A Ga-for-Al substitution (site 2 of 3) in ordered In0.25Al0.75P0.75As0.25 (#1) (1/12 substitution) was studied in LDA (remark: doubtful: it includes the strain energy of another functional's geometry), where its substitutional energy equals 0.41 eV. Within r2SCAN, SrHBr2 (Pm) is found to have an elastic-constant Debye temperature TD of 191.2 K. Within PET-MAD-S 1.6 (machine-learned potential), the (100) surface plane of YIrSi3 (#107) (slab thickness = 6.2 Å) is found to have a specific surface energy of 1.39 J m-2. A Sc-for-Y substitution in CaYPd5Si2 (#123) (1/4 substitution) was studied in HSE06 (remark: doubtful: it includes the strain energy of another functional's geometry), where its substitutional energy equals 0.70 eV.